Q: What does HISS give for the Mn-Ru-Sn compound MnRu5Sn6 (C2/m, No. 12)?
A: The volume is 19.5 Å³ per atom.

Q: What does TM give for the indium ruthenium oxide InRuO3 (Pnma, No. 62)?
A: The density of states within about 0.4 eV of the Fermi level is 0.465 states/eV per atom, the spin polarisation near the Fermi level is -47.69 % and the largest spin moment on one atom is 0.786 μB.

Q: What does DFT-PBEsol give for the Be-Hf compound Be2Hf (P6/mmm, No. 191) (uniaxial [11-20] strain of +0.75%)?
A: The lowest optical phonon at the zone centre (negative if imaginary) is 368.2 cm⁻¹.

Task: estimate the DFT (LDA) result for the rubidium silver carbide RbAgC2 (P4/mmm, No. 123).
Answer: elastic constant C33 325.3 GPa, elastic constant C44 1.63 GPa and Poisson's ratio (Hill average) 0.304

Q: What does MACE-MPA-0 (machine-learned potential) give for the Nb-W compound NbW8 (I4/mmm, No. 139) ((001) biaxial strain, ε = +1.5%)?
A: The energy relative to the unstrained cell is 13.59 meV/atom and the mean in-plane stress, positive in tension is 8.667 GPa.

Task: estimate the revPBE0 result for As4Se2S3 (C2/c, No. 15) (uniaxial [100] strain of -3.6%).
Answer: onset of strong absorption (10 per μm) 2.732 eV, reflectance at 589 nm 27.80 %, refractive index at 589 nm 3.231, refractive index at 193 nm 2.256 and extinction coefficient at 193 nm 1.794

Q: What does r²SCAN+D3(BJ) give for HfZrSTeSe2 (Pm, No. 6)?
A: The energy of formation is -1.50 eV per atom.

Task: estimate the SevenNet-0 (machine-learned potential) result for the titanium vanadium indium carbide TiVInC (P6_3mc, No. 186).
Answer: lowest optical phonon at the zone centre (negative if imaginary) 58.50 cm⁻¹

Task: estimate the TM result for the Be-Fe compound Be5Fe (F-43m, No. 216) (uniaxial [001] strain of -3%).
Answer: volume 7.9 Å³ per atom

Q: What does hybrid DFT (HSE06) give for Rb2TiWN4 (I-4) (remark: doubtful: the cell is unstable against strain in DFT)?
A: The shear modulus (Hill average) is 14.37 GPa, the Young's modulus (Hill average) is 39.77 GPa, the elastic constant C11 is 117.4 GPa, the elastic constant C12 is 14.23 GPa, the elastic constant C13 is 41.07 GPa and the elastic constant C33 is 87.13 GPa.

Task: estimate the r²SCAN+D3(BJ) result for C6H6S4 (P2_1, No. 4) (remark: doubtful).
Answer: hole mass (harmonic mean over directions) 3.132 m_e

Q: What does DFT-PBEsol give for the Nb-Co-Sn compound NbCo2Sn (Fm-3m, No. 225)?
A: The net moment is 0.41 μB per atom.
Experiment gives it a saturation moment per atom of 0.172 μB.

Q: What does PET-OMat-S (machine-learned potential) give for NaAg2PS4 (I-42m, No. 121)?
A: The bulk modulus is 42 GPa.

Q: What does MACE-MPA-0 (machine-learned potential) give for BaRuN3 (Cmcm) (remark: without LO-TO splitting)?
A: The top optical phonon is 1217 cm⁻¹.

Task: estimate the BLYP result for the titanium cobalt ruthenium silicide Ti3Co2RuSi3 (Amm2, No. 38).
Answer: calculated band gap 0.00 eV

Q: What does SevenNet-0 (machine-learned potential) give for the cesium hafnium fluoride Cs2HfF6 (Fm-3m, No. 225)?
A: The shear modulus (Hill average) is 4.94 GPa, the Young's modulus (Hill average) is 13.16 GPa, the elastic constant C11 is 19.61 GPa, the elastic constant C12 is 9.88 GPa, the elastic constant C44 is 4.98 GPa and the Poisson's ratio (Hill average) is 0.333.

Task: estimate the r²SCAN+D3(BJ) result for ZnPb4SeTe4 (Imm2, No. 44).
Answer: calculated smallest direct gap 0.803 eV

Q: What does DFT (r2SCAN) give for Ag3AsS4 (Pmn2_1, No. 31) (2 GPa)?
A: The mean electron mass is 0.22 electron masses.

Q: What does DFT (r2SCAN) give for Ba2SiO4 (P2_1/m, No. 11) ((100) biaxial strain, ε = -3.6%)?
A: The mean in-plane stress, positive in tension is -3.329 GPa.

Task: estimate the hybrid DFT (HSE06) result for InB3NP3 (Pm) (remark: doubtful: it includes the strain energy of another functional's geometry).
Answer: energy of formation 0.02 eV per atom

Q: What does DFT (r2SCAN) give for Ba2Si3O8 (P2_1, No. 4) ((001) biaxial strain, ε = -0.75%)?
A: The calculated band gap is 5.23 eV.

Task: estimate the DFT-PBEsol result for the Ca-Cu-Mg-Zn compound Ca3Cu7MgZn (R-3m, No. 166) (ordered R-3m structure with 100% unlike-atom pairs).
Answer: density of states within about 0.4 eV of the Fermi level 0.480 states/eV per atom, shear modulus (Hill average) 26.44 GPa, Young's modulus (Hill average) 71.01 GPa, highest zone-centre vibration of the computed cell 312.0 cm⁻¹, energy relative to the R3m order 0.522 meV/atom and Poisson's ratio (Hill average) 0.343

Q: What does DFT (r2SCAN) give for Cr3AgO8 (C2/m) (remark: doubtful: it includes the strain energy of another functional's geometry)?
A: The energy of formation is -1.68 eV per atom.

Q: What does SCAN+rVV10 give for YSeF (C2/m, No. 12)?
A: The hole mass (harmonic mean over directions) is 0.833 m_e.